DFT results

| crystal | symmetry | system | functional | remark | result |
|---|---|---|---|---|---|
| GaAs | F-43m | CTB on (111), a rotation twin, under 3% tensile strain along the plane's normal, counting the work against that constant stress, repeated every 34 Å | DFT (r2SCAN) | not checked against measurements | computed band gap of the perfect crystal 0.630 eV |
| zinc-blende InP | F-43m | cobalt dopant on an indium site (Co_{In}), charge -1, 3 unpaired electrons, no free-carrier scattering | PBEsol (partly with r2SCAN force constants) + T-matrix and Boltzmann transport | the same calculation in r2SCAN missed its lab check on dopants that give free carriers; the defect's scattering is probably a little low; leaves out scattering by the defect's spin or reorientation | kL (300 K, defect conc. 1e17 cm⁻³) 51.1 W m-1 K-1; κ_lat(300 K) at a defect concentration of 1×10¹⁸ cm⁻³ 50.5 W m-1 K-1; phonon thermal conductivity at 300 K and a defect density of 1 × 10¹⁹ cm⁻³ 45.8 W m-1 K-1; lattice thermal conductivity (LTC) with 1 × 10^20 defects/cm^3 at T = 300 K 28.6 W m-1 K-1; kL (300 K, defect conc. 1e21 cm⁻³) 12.8 W m-1 K-1 |
| gaseous BMe(AsH3) | - | name: (arsine)(methyl)boron | binary-encounter-Bethe (BEB) theory on Hartree-Fock orbitals with an ωB97M-V threshold | not checked against measurements; a ground state's spin is unsure | total electron-impact ionization cross section at 50 eV 10.7 Å²; total electron-impact ionization cross section at 70 eV 10.8 Å²; total electron-impact ionization cross section at 100 eV 10.1 Å²; total electron-impact ionization cross section at 200 eV 7.49 Å²; total electron-impact ionization cross section at 500 eV 4.19 Å²; total electron-impact ionization cross section at 1000 eV 2.49 Å² |
| Σ67 [-111](972) STGB in fcc Ir | - | - | RPBE | the same calculation in r2SCAN missed its lab check | grain boundary energy 1.749 J/m2 |
| Al(NEt2)3 adsorbed on hydroxylated α-Al2O3(0001), with 15.3 bridging OH per nm² | - | coverage 0.73 per nm², intact | rev-vdW-DF2//r2SCAN+rVV10 | not checked against measurements; counts from the monomer, though the vapour can be largely dimers; a bond of the surface opens | binding energy to the surface (negative if bound) -1.46 eV |
| Y/F co-substituted polar orthorhombic Hf₀.₅Zr₀.₅O₂, Y at 6.25% of the cation sublattice and F at 3.12% of the anion sublattice | - | stress-free, one quasi-random Hf15Zr15Y2O62F2 cell, uniform polarization reversal with oxygen crossing the cation planes, through Pbcm | DFT-LDA | the same calculation in r2SCAN+rVV10 missed its lab check; real films switch at far lower fields | intrinsic coercive field from max. dE/dP along the path, forward switching 16.1 MV/cm; Ec,int from the path's maximum slope, backward direction 16.1 MV/cm |
| InGaZnO₄ | P2/m | silver dopant on a gallium site (Ag_{Ga}), with its cations ordered, net spin 0 μB at charge 0 and 1 μB at charge -1 | DD-r2SCAN | such values missed their lab check | luminescence band width at 0 K for capture of an electron by the defect with charge 0 0.55 eV; emission FWHM at 0 K for hole capture in charge state -1 0.48 eV |
| SiF₂N(CH₃)₂(a) → SiFN(CH₃)₂(a) + F(a) on the Si-terminated (111) face of TiSi₂, Strukturbericht C54 | - | - | rev-vdW-DF2 | - | Si-F bond length in the transition state (breaking bond) 2.02 Å; modulus of the imaginary harmonic frequency of the transition structure on a rigid slab 67 1/cm; net charge on the adsorbate at the saddle point (Bader partitioning) -0.69 e; E_ZPE(TS) − E_ZPE(IS) -0.05 eV |
| gaseous Cu(PH3) | - | name: (phosphine)copper | B2GP-PLYP-D3(BJ)//ωB97X-D3(BJ) | not checked against measurements | vertical ionization energy 5.87 eV; AIE 5.79 eV; vertical electron affinity (VEA) 0.33 eV; adiabatic EA (anion relaxes to weakly associated fragments) 0.73 eV; vertical detachment energy of the anion (weakly bound fragments) 1.19 eV |
| beta-Ga₂O₃ | C2/m | carbon dopant on an oxygen site (C_{O}), on the O site with 3 Ga neighbours at a mean 1.91 Å, net spin 1 μB at charge +3 and 0 μB at charge +2, in a metastable form at charge +2 | HISS | it has rearranged away from the named sites; one charge is never the lowest (negative U); the host also self-traps holes; such values missed their lab check | vertical emission energy for radiative hole capture at charge state +2 1.49 eV; vertical hole photoionization energy of the defect in charge state +3 5.16 eV |
| the gas-phase dissociation MoCl5(AsH3)⁺ (in loosely held pieces) → MoCl5⁺ + AsH3 | - | - | ωB97M-V//ωB97X-D3(BJ) | not checked against measurements | fragmentation energy at 0 K 1.95 eV |
| splitting of adsorbed CH₂CHC into adsorbed CHCHC and one hydrogen adatom on the nitrogen-terminated (10-11) plane of epsilon-phase TaN | - | - | harmonic transition-state theory on rev-vdW-DF2 | this method missed its lab check on barriers | lg(k_fwd/s⁻¹) at 200 °C 1.9; lg(k_fwd/s⁻¹) at 300 °C 3.9; lg(k_fwd/s⁻¹) at 400 °C 5.3; log10 of the site-normalized backward rate constant in s⁻¹ at unit coverages, 300 °C 1.3 |